DFT results

At the DFT (r2SCAN) level, IrIn8Bi2 in P-1, no. 2 shows a number of electrons in occupied 5d states per Ir atom of 8.2, a mean energy of the filled iridium 5d states measured from the Fermi level of -2.76 eV, a number of electrons in occupied 5s states per In atom of 1.2, a mean energy of the filled indium 5s states measured from the Fermi level of -5.29 eV, a number of electrons in occupied 5p states per In atom of 1.8 and a mean energy of the filled indium 5p states measured from the Fermi level of -3.56 eV. At the DFT (r2SCAN) level, Sc5Mg4Zr in P4/mmm shows a number of electrons in occupied 3d states per Sc atom of 2.0, a mean energy of the filled scandium 3d states measured from the Fermi level of -0.91 eV, a number of electrons in occupied 4d states per Zr atom of 3.3 and a mean energy of the filled zirconium 4d states measured from the Fermi level of -1.03 eV.